## pristine W(110), reaction Al(iBu)3 → C12H26Al* + H* (by C-H scission; Al(iBu)3 = triisobutylaluminium) at a full inhibitor layer of aniline (bound by aniline → C6H6N* + ½ H2; 2.7 per nm²), 1.48 nm² surface unit cell
r2SCAN+rVV10 results
remark: not checked against measurements
ΔE‡ relative to the separated reactants: 0.31 eV
E_a from the adsorbed state: 1.77 eV
transition-state energy difference between the inhibited and uninhibited surfaces (inhibited − uninhibited, each at its best site): 3.00 eV
E(adsorbed products) − E(separated reactants): -0.58 eV

## TiN(111), with a full layer of O in the places of the next N, and H on one O in three, carrying the product of O-H* + CoCp(CO)2 → O-Co(CO)2* + CpH, reaction Co(CO)2* + H2 → CoH(CO)2* + H* (with that H on an atom that held the fragment), 0.93 nm² cell
r2SCAN+rVV10 results
remark: not checked against measurements; the precursor's own reaction is doubtful
ΔE‡ relative to the separated reactants: 0.33 eV
E(adsorbed products) − E(separated reactants): 0.29 eV

## amorphous HfO2 with 6.7 OH per nm², reaction [C6H6O3P]* + HfCl4 → Cl* + [C6H6O3P]HfCl3* at a full inhibitor layer of phenylphosphonic acid (bound by PhPO3H2 + OH* → PC6H5O3* + H* + H2O; 3.3 per nm²), 1.19 nm² cell
HSE06-D3(BJ)//r2SCAN+rVV10 results
remark: not checked against measurements; one patch of a glass that a learned potential made; the top may be a constrained point on the way into the layer; the top of the way in, as none of the reaction's own was located
ΔE‡ relative to the separated reactants: -0.62 eV

## bare Ru(10-10), reaction MoCl5 → MoCl4* + Cl* at a full inhibitor layer of aniline (bound by aniline → C6H6N* + ½ H2; 3.3 per nm²), 0.92 nm² cell
rev-vdW-DF2//r2SCAN+rVV10 results
remark: not checked against measurements; its electronic state is in doubt; r2SCAN+rVV10's magnetism here may be an artefact; the inhibitors move aside, over an unknown barrier
ΔE‡ relative to the separated reactants: -0.63 eV
transition-state energy difference between the inhibited and uninhibited surfaces (inhibited − uninhibited, each at its best site): 6.11 eV
E(adsorbed products) − E(separated reactants): -0.69 eV

## amorphous SiO₂ with 4.1×10¹⁴ OH/cm², reaction O-[C3H9Si]* + Mo(MeCp)(CO)2(NO) → O-Mo(CO)2(NO)* + [C3H9Si]MeCp (Mo(MeCp)(CO)2(NO) = dicarbonyl(methylcyclopentadienyl)(nitrosyl)molybdenum) at a full inhibitor layer of (dimethylamino)trimethylsilane (bound by SiMe3(NMe2) + H* → SiC3H9* + C2H7N; 2.8 per nm²), less one molecule per cell,, 1.45 nm² surface unit cell
rev-vdW-DF2//r2SCAN+rVV10 results
remark: not checked against measurements; a higher saddle may lie on the way; an unconfirmed saddle; one patch of a glass that a learned potential made; the slab has a lower form
ΔE‡ relative to the separated reactants: 3.11 eV
E_a from the adsorbed state: 3.77 eV

## pristine Cu(111), reaction HfCp(NMe2)3 → C11H22HfN3* + H* (by C-H scission; HfCp(NMe2)3 = (cyclopentadienyl)tris(dimethylamido)hafnium) at a full inhibitor layer of isopropanol (bound by iPrOH → C3H7O* + ½ H2; 3.4 per nm²), 1.48 nm² surface unit cell
r2SCAN+rVV10 results
remark: not checked against measurements; the inhibitors move aside, over an unknown barrier
ΔE‡ relative to the separated reactants: 0.52 eV
E_a from the adsorbed state: 1.18 eV
transition-state energy difference between the inhibited and uninhibited surfaces (inhibited − uninhibited, each at its best site): 1.16 eV

## pristine Mo(110), reaction MoCl5 → MoCl4* + Cl* at a full inhibitor layer of pinacolborane (bound by HBpin → BC6H12O2* + ½ H2; 2.6 per nm²), 1.54 nm² surface unit cell
optB88-vdW//r2SCAN+rVV10 results
remark: not checked against measurements; the top may be a constrained point on the way into the layer
ΔE‡ relative to the separated reactants: -0.22 eV